Simulation summary

- CH$_{3}$NCH$_{2}$ adspecies on the Al termination of Ni$_{2}$Al$_{3}$(10-11): rev-vdW-DF2 shortest bond from adsorbate C to surface Al 2.08 Å, shortest bond from adsorbate N to surface Al 1.98 Å, longest C-H bond length within the adsorbate 1.11 Å, longest C-N bond length within the adsorbate 1.50 Å
- CH$_{3}$N(CH$_{3}$)CH$_{2}$C(CH$_{3}$)O adspecies on the Al termination of NiAl(100): rev-vdW-DF2 shortest bond from adsorbate C to surface Al 2.06 Å, shortest bond from adsorbate O to surface Al 1.79 Å, shortest bond from adsorbate N to surface Al 2.14 Å, C-C bond length within the adsorbate 1.53 Å, C-O bond length within the adsorbate 1.45 Å, longest C-N bond length within the adsorbate 1.51 Å
- CH adsorbed on Al-terminated D023-ZrAl$_{3}$(110): rev-vdW-DF2 shortest bond from adsorbate C to surface Al 1.89 Å, shortest bond from adsorbate C to surface Zr 2.65 Å, C-H bond length within the adsorbate 1.11 Å
- CH3NC(CH2)NCH3 adsorbed on Al/Cu-terminated θ-CuAl2(101): rev-vdW-DF2 shortest bond from adsorbate C to surface Al 2.50 Å, shortest bond from adsorbate N to surface Al 1.96 Å, shortest bond from adsorbate N to surface Cu 2.09 Å, C-C bond length within the adsorbate 1.35 Å, longest C-N bond length within the adsorbate 1.47 Å
- CH$_{3}$ on Al-terminated Al$_{3}$Ti(110) with 6.4 I atoms per nm² preadsorbed, in-plane cell area 1.4 nm²: rev-vdW-DF2 (remark: an adsorbed state may be short-lived; the layer has a lower arrangement that the search missed) shortest bond from adsorbate C to surface Al 2.02 Å, C-H bond length within the adsorbate 1.10 Å